crystal	system	theory	remark	result
amorphous indium gallium zinc oxide with an atomic ratio of In:Ga:Zn = 4:1:1	O atom (bonded to 3 In; 3.79 Å from the defect) at an O vacancy holding one H (charge +1; as H on metal; the missing O was bonded to 3 In; nearest metals In at 2.1 Å, In at 2.2 Å, In at 2.9 Å, In at 3.7 Å and In at 3.7 Å)	r2SCAN	not checked against measurements; a learned potential made the glass; without the cell's charged background, about 0.2 eV higher per unit of positive charge; with the core hole its sign may differ	initial-state O 1s binding-energy shift (relative to its element's mean in the defect-free film) -0.02 eV; initial-state O 1s binding-energy shift (relative to the same atom without the defect) 0.39 eV
amorphous oxide of Ga and Zn in the atomic ratio 1:1	O atom (neighbours Ga at 1.82 Å (which has 4 O), Ga at 1.83 Å (4 O), Zn at 1.96 Å (4 O)), defect-free, quenched sample 3	r2SCAN	not checked against measurements; a learned potential made the glass	initial-state O 1s binding-energy shift (relative to its element's mean in the defect-free film) -0.04 eV
low-density non-crystalline InGaZnO$_4$ (mass density 5.24 g/cm³)	O atom (bonded to 2 In, 1 Ga and 1 Zn; 3.05 Å from the defect) at an O vacancy with one H 2.1 Å away (charge -1; as H on metal; the missing O was bonded to 2 Ga and 1 Zn; the metals nearest to the vacant site are Ga at 1.4 Å, Ga at 1.4 Å, Zn at 1.9 Å, Ga at 3.8 Å and In at 3.8 Å)	r2SCAN	not checked against measurements; a learned potential made the glass; metals trap two of the electrons, and in HSE06 such forms are almost never as stable as charge +1; without the cell's charged background, about 0.2 eV higher per unit of positive charge; with the core hole its sign may differ	initial-state O 1s binding-energy shift (relative to its element's mean in the defect-free film) -0.38 eV; initial-state O 1s binding-energy shift (relative to the same atom without the defect) -0.17 eV
amorphous oxide of In and Zn in the atomic ratio 2:1	O atom (neighbours Zn at 1.98 Å (which has 4 O), In at 2.10 Å (6 O), Zn at 2.11 Å (5 O), In at 2.15 Å (7 O)), defect-free, quenched sample 4	r2SCAN	not checked against measurements; a learned potential made the glass	initial-state O 1s binding-energy shift (relative to its element's mean in the defect-free film) -0.26 eV
amorphous oxide of In and Zn in the atomic ratio 1:1	O atom (bonded to 3 In and 1 Zn; 3.60 Å from the defect) at an O vacancy (charge 0; the missing O was bonded to 3 In; nearest metals In at 2.0 Å, In at 2.3 Å, In at 2.6 Å, Zn at 3.2 Å and Zn at 3.3 Å)	r2SCAN	not checked against measurements; a learned potential made the glass; it may ionize in a larger cell; with the core hole its sign may differ	initial-state O 1s binding-energy shift (relative to its element's mean in the defect-free film) 0.44 eV; initial-state O 1s binding-energy shift (relative to the same atom without the defect) -0.04 eV
amorphous indium gallium zinc oxide with an atomic ratio of In:Ga:Zn = 10:1:1	O atom (bonded to 4 In; 3.35 Å from the defect) at interstitial H (charge -1; as H on metal; nearest metals In at 1.7 Å, Zn at 2.2 Å, Ga at 3.0 Å, In at 3.1 Å and In at 3.5 Å)	r2SCAN	not checked against measurements; a learned potential made the glass; usually not the lowest form at this charge; includes a lasting rearrangement of the glass; without the cell's charged background, about 0.2 eV higher per unit of positive charge; with the core hole its sign may differ	initial-state O 1s binding-energy shift (relative to its element's mean in the defect-free film) 0.43 eV; initial-state O 1s binding-energy shift (relative to the same atom without the defect) 0.05 eV
amorphous In-Ga-Zn oxide (In:Ga:Zn = 3:1:1)	O atom (bonded to 1 In, 1 Ga and 1 Zn; to 2 In, 1 Ga and 1 Zn without the defect; 3.77 Å from the defect) at interstitial H (charge -1; as a hydroxyl; nearest metals In at 2.4 Å, In at 2.7 Å, In at 2.7 Å, In at 3.0 Å and Ga at 3.2 Å)	r2SCAN	not checked against measurements; a learned potential made the glass; the structure isn't a minimum in HSE06; it may ionize in a larger cell; metals trap two of the electrons, and in HSE06 such forms are almost never as stable as charge +1; without the cell's charged background, about 0.2 eV higher per unit of positive charge; with the core hole its sign may differ	initial-state O 1s binding-energy shift (relative to its element's mean in the defect-free film) -0.40 eV; initial-state O 1s binding-energy shift (relative to the same atom without the defect) -0.60 eV
amorphous In-Ga-Zn oxide (In:Ga:Zn = 2:3:1)	O atom (bonded to 2 In and 1 Zn; 3.23 Å from the defect) at an O vacancy holding one H (charge +1; as H on metal; the missing O was bonded to 2 Ga and 1 Zn; nearest metals Ga at 1.7 Å, Ga at 1.7 Å, Zn at 2.6 Å, Ga at 3.5 Å and Zn at 3.5 Å)	r2SCAN	not checked against measurements; a learned potential made the glass; includes a lasting rearrangement of the glass; without the cell's charged background, about 0.2 eV higher per unit of positive charge; with the core hole its sign may differ	initial-state O 1s binding-energy shift (relative to its element's mean in the defect-free film) -0.33 eV; initial-state O 1s binding-energy shift (relative to the same atom without the defect) 0.06 eV
amorphous oxide of Ga and Zn in the atomic ratio 1:2	O atom (bonded to 1 Ga and 2 Zn; 3.45 Å from the defect) at an O vacancy holding one H (charge -1; as H on metal; the missing O was bonded to 1 Ga and 2 Zn; nearest metals Zn at 1.5 Å, Ga at 1.6 Å, Zn at 1.9 Å, Ga at 3.2 Å and Zn at 3.2 Å)	r2SCAN	not checked against measurements; a learned potential made the glass; metals trap two of the electrons, and in HSE06 such forms are almost never as stable as charge +1; without the cell's charged background, about 0.2 eV higher per unit of positive charge; with the core hole its sign may differ	initial-state O 1s binding-energy shift (relative to its element's mean in the defect-free film) -0.24 eV; initial-state O 1s binding-energy shift (relative to the same atom without the defect) -0.06 eV
amorphous indium gallium zinc oxide with an atomic ratio of In:Ga:Zn = 2:1:2	O atom (bonded to 2 In and 2 Zn; 3.03 Å from the defect) at an O vacancy with one H 3.2 Å away (charge -1; as H on metal; the missing O was bonded to 1 In, 1 Ga and 2 Zn; the metals nearest to the vacant site are Ga at 1.5 Å, In at 1.9 Å, Zn at 2.2 Å, In at 3.0 Å and In at 3.6 Å)	r2SCAN	not checked against measurements; a learned potential made the glass; metals trap two of the electrons, and in HSE06 such forms are almost never as stable as charge +1; without the cell's charged background, about 0.2 eV higher per unit of positive charge; with the core hole its sign may differ	initial-state O 1s binding-energy shift (relative to its element's mean in the defect-free film) 0.41 eV; initial-state O 1s binding-energy shift (relative to the same atom without the defect) -0.17 eV
amorphous Ga-Zn oxide (Ga:Zn = 5:1)	O atom (bonded to 3 Ga; 2.84 Å from the defect) at interstitial H (charge +1; as a hydroxyl; nearest metals Ga at 2.4 Å, Ga at 2.5 Å, Ga at 2.9 Å, Ga at 3.1 Å and Zn at 3.3 Å)	r2SCAN	not checked against measurements; a learned potential made the glass; without the cell's charged background, about 0.2 eV higher per unit of positive charge; with the core hole its sign may differ	initial-state O 1s binding-energy shift (relative to its element's mean in the defect-free film) 0.73 eV; initial-state O 1s binding-energy shift (relative to the same atom without the defect) 0.04 eV
Ga$_2$O$_3$ (amorphous)	O atom (bonded to 4 Ga; 3.93 Å from the defect) at an O vacancy (charge +2; the missing O was bonded to 3 Ga; nearest metals Ga at 2.1 Å, Ga at 2.1 Å, Ga at 2.2 Å, Ga at 3.1 Å and Ga at 3.1 Å)	r2SCAN	not checked against measurements; a learned potential made the glass; without the cell's charged background, about 0.2 eV higher per unit of positive charge; with the core hole its sign may differ	initial-state O 1s binding-energy shift (relative to its element's mean in the defect-free film) 0.64 eV; initial-state O 1s binding-energy shift (relative to the same atom without the defect) 0.43 eV